First-principles data

Compound & System & Functional & Remark & Result \\
\hline
low-density a-InGaZnO4 (ρ = 5.53 g/cm³) & O atom (neighbours Ga at 1.83 Å (which has 4 O), Zn at 2.02 Å (4 O), In at 2.11 Å (5 O); 2.98 Å from the defect) at interstitial H (charge -1; as H on metal; nearest metals Ga at 1.5 Å, Ga at 2.5 Å, Zn at 2.8 Å, Ga at 3.3 Å and Ga at 3.4 Å) & HSE06 ΔSCF on r2SCAN geometries & not checked against measurements; a learned potential made the glass; usually not the lowest form at this charge; includes a lasting rearrangement of the glass; without the cell's charged background, about 0.2 eV higher per unit of positive charge & core-level O 1s binding-energy shift (relative to its element's mean in the defect-free film) -0.04 eV \\
hydrogen interstitial defect in amorphous In-Ga-Zn oxide of metal composition In:Ga:Zn = 2:1:1 & site average & HISS & a learned potential made the glass; not checked against measurements; in r2SCAN it would probably ionise first at some sites & lowest single-hop barrier (charge -1, H moves among the metals) 0.90 eV \\
amorphous WO3 surface bearing 4.1 OH groups per square nanometer, a model of the native oxide on W metal & reaction [C2H3O2]* + Ru(tmm)(CO)3 → [C2H3O2]Ru(tmm)(CO)2* + CO (Ru(tmm)(CO)3 = tricarbonyl(trimethylenemethane)ruthenium) at a full inhibitor layer of acetic acid (bound by AcOH + OH* → C2H3O2* + H2O; 3.4 per nm²), surface cell area 1.46 nm² & HSE06-D3(BJ)//r2SCAN+rVV10 & not checked against measurements; one patch of a glass that a learned potential made & reaction energy (from the separated reactants to the adsorbed products) 0.79 eV; reaction energy (from the separated reactants to the separated products) 0.95 eV \\
one Re adatom on free-standing monolayer 1H-MoS2 with a 21.8° pentagon-heptagon tilt boundary containing S-S bonds & as adsorbed, periodic sheet model with 120 atoms & HSE06+rVV10 on r2SCAN+rVV10 geometries & the cell has a second, opposite boundary & highest filled level relative to the vacuum (on the atom's side) -5.73 eV; lowest empty level relative to the vacuum (on the atom's side) -5.05 eV \\